Calculated properties

compound, space group, theory, volume per atom [Å³/atom]
MoScB4, Immm, r²SCAN, 9